crystal	system	functional	remark	result
alpha-gallium(III) nitride	complex of the N self-interstitial and the N self-interstitial (N_i–N_i), charge +1, C1 symmetry, local vibrational mode: the 3rd highest of 7, shared by the defect's N and N	HSE06 at r2SCAN's lattice	-	ν_harm 1143 1/cm
2H-aluminum nitride	complex of Al-site Si and an Al vacancy (SiAl–VAl), charge -2, C1 symmetry, local vibrational mode: the only one, mainly a stretch of N-Si	DFT (r2SCAN)	-	ν_harm 987 1/cm; harmonic frequency with the defect's ²⁸Si replaced by ³⁰Si 980 1/cm; harmonic wavenumber after ¹⁴N → ¹⁵N isotope substitution at an N site 1.68 Å from the defect Si atom 965 1/cm
4H-silicon carbide	complex of Si-site Mg and a Si-on-C antisite defect (MgSi–SiC), 4H polytype, charge -1, C3v symmetry, local vibrational mode: the 3rd highest of 4, 2-fold degenerate, in a phonon gap	PBEsol at r2SCAN's lattice	its lab check passed, but had no case like this	ν_harm 664 1/cm
InGaZnO4 (amorphous, surface OH: 6.9 nm⁻²)	loss peak (mostly the C-C stretch of CH3 bonded to C) in the infrared difference spectrum (after less before, reacting groups only, field normal to the surface, 20 cm-1 line width) of the step O-H* + O-SiH2(NHtBu)* → (O)2SiH2* + tBuNH2 (earlier: SiH2(NHtBu)2 binds at O-H and loses NHtBu as tBuNH2), cell area 1.2 nm²	r2SCAN+rVV10	such values missed their lab check in r2SCAN+rVV10; one small patch, and a learned potential made the glass; the product may have lower forms	ν̃_harm 1240 1/cm
2H-molybdenum disulphide	complex of S-site C and S-site C (CS–CS), 2H polytype, at the measured lattice, charge 0, D3h symmetry, local vibrational mode: the 2nd highest of 5, shared by the defect's C and C, 2-fold degenerate	DFT (PBEsol)	-	ν_harm 690 1/cm
SiO2 (amorphous, surface OH: 4.1 nm⁻²)	band of the symmetric N-C stretch of CH3 bonded to N (one mode per cell) at the reacting site after the step O-H* + SiMe3(NMe2) → O-SiMe2(NMe2)* + CH4, cell area 1.5 nm²	DFT (PBEsol)	such values missed their lab check in r2SCAN+rVV10; one small patch, and a learned potential made the glass; the product may have lower forms	ν̃_harm 920 1/cm
(0001) face of beta-Si3N4 carrying 6.0 NH2 sites and 6.0 NH sites per nm²	gain peak (mostly the symmetric N-H stretch of hydrogen-bonded NH2 bonded to Hf and Si) in the infrared difference spectrum (after less before, reacting groups only, field normal to the surface, 20 cm-1 line width) of the step N-H* + HfCl4 → N-HfCl3* + HCl, cell area 1.5 nm²	r2SCAN+rVV10	such values missed their lab check in r2SCAN+rVV10; the product may have lower forms	ν̃_harm 3374 1/cm
otherwise H-covered Si(001)-2×1	band of the antisymmetric deformation of GeH3 bonded to Ge (2 modes per cell) at the reacting site after the step Ge2H6(g) → Ge2H5* + H* (at the two atoms of one dimer (bare Si and bare Si)), 2.4 nm² cell	rev-vdW-DF2	the product may have lower forms	intensity-weighted mean harmonic frequency 849 1/cm